Simulation summary

We ran r²SCAN+rVV10 on 2H-MoSe2 (P63/mmc) substitutionally doped with nitrogen to 3.2×10²⁰ cm⁻³ (1% of the selenium sites) (bulk layered crystal, periodic array of neutral dopants, at the undoped r2SCAN+rVV10 lattice) (remark: not checked against measurements) and found that its mean stress-free linear lattice strain is -0.093 %, its relative change in lattice parameter c on relaxing the cell is -0.069 %, its stress-free strain perpendicular to c is -0.105 %, its ratio of linear lattice strain to dopant concentration, ε/N is -2.87 Å3 and its calculated E_g(strained) − E_g(unstrained) for the dopant-induced lattice strain alone is -0.002 eV.

When rutile GeO2 (P42/mnm) with H on 2.08% of the O sites (1.5×10²¹ cm⁻³) (periodic array of neutral dopants, at the undoped r2SCAN lattice) is calculated with r2SCAN (remark: not checked against measurements), the mean stress-free linear lattice strain is 0.359 %, the relative change in lattice parameter c on relaxing the cell is 0.234 %, the stress-free strain perpendicular to c is 0.421 %, the ratio of linear lattice strain to dopant concentration, ε/N is 2.40 Å3 and the calculated E_g(strained) − E_g(unstrained) for the dopant-induced lattice strain alone is -0.138 eV.